Simulation summary

SiO2 on Si(001) (model 4), Si atom (bonded to 4 O at 1.60 to 1.62 Å; 6.0 Å into the amorphous SiO2 from the interface) in a stack by HSE (remark: one small model of the interface) -> ground-state Si partial charge from intrinsic atomic orbitals 1.86 e